Calculated properties

Crystal; Space group; Method; DOS near EF (about ±0.2 eV) [states/eV per atom]
tetragonal Al1 O6 Sc2 Ti1; P4/mmm, tetragonal; GGA-PBE; 0.337
trigonal Cu2 In1; P-3m1, trigonal; LAK; 0.292